When KRbLaYTe3S in Pm is calculated with r2SCAN, the hole conductivity effective mass (directional harmonic mean) is 0.516 mₑ, the highest phonon frequency at q = 0 for the cell used in the calculation is 206.8 cm^-1 and the excess enthalpy over a mechanical mixture of P2/m KRbLaYTe4 and P2/m KRbLaYS4 is 13.50 meV per atom.
When BaAg2SiSe2Te2 in C2 is calculated with rev-vdW-DF2, the hole conductivity effective mass (directional harmonic mean) is 0.378 mₑ.